DFT results

At the r²SCAN+rVV10 level, SnCu₃Te₄ in I4̄2m shows a mass per unit volume of 6.27 g cm⁻³, a signed distance to the hull of all other phases (positive above) of -9 meV/atom, a cohesive energy per atom of 3.39 eV atom⁻¹ and an electronic density of states at the Fermi level N(EF) of 0.39 per eV per atom.